{"formula": "an isolated pair of neutral La and Hg atoms", "case": "lowest electronic state found, head-on collision, by centre-of-mass energy", "xc": "scalar-relativistic CCSD(T)", "remark": "not checked against measurements", "minimum internuclear distance at a collision energy of 1 eV [angstrom]": 2.517, "minimum internuclear distance at a collision energy of 3 eV [angstrom]": 2.256, "minimum internuclear distance at a collision energy of 10 eV [angstrom]": 1.926, "minimum internuclear distance at a collision energy of 30 eV [angstrom]": 1.617, "minimum internuclear distance at a collision energy of 100 eV [angstrom]": 1.299, "minimum internuclear distance at a collision energy of 300 eV [angstrom]": 1.042}